Computed values

With ωB97M-V//r2SCAN+rVV10, we obtain for Cl2-adsorbed hydroxylated α-Al2O3 (0001) surface, 15.3 bridging OH groups/nm² (coverage 0.73 per nm², intact) (remark: not checked against measurements) an electronic adsorption energy ΔE_ads, exothermic negative of -0.37 eV.
With rev-vdW-DF2//r2SCAN+rVV10, we obtain for BiPh3 adsorbed on α-cristobalite SiO2(101) with 4.9 single silanols per nm² (coverage 0.61 per nm², intact) (remark: the same calculation in r2SCAN+rVV10 missed its lab check) an electronic adsorption energy ΔE_ads, exothermic negative of -0.92 eV.
With RPA@PBEsol//r2SCAN+rVV10, we obtain for AlMe3 adsorbed on bare θ-TaN(0001), ending in Ta (coverage 1.12 per nm², intact) (remark: not checked against measurements; counts from the monomer, though the vapour can be largely dimers; the surface is metastable, as it has a lower form; at best metastable, as a reacted form is lower in r2SCAN+rVV10) an electronic adsorption energy ΔE_ads, exothermic negative of -1.90 eV.
With r2SCAN+rVV10, we obtain for HNEt2 adsorbed on hydroxylated monoclinic HfO2(-111), with 2.3 terminal OH and 2.3 bridging OH per nm² (coverage 0.76 per nm², intact) (remark: not checked against measurements) an electronic adsorption energy ΔE_ads, exothermic negative of -1.53 eV.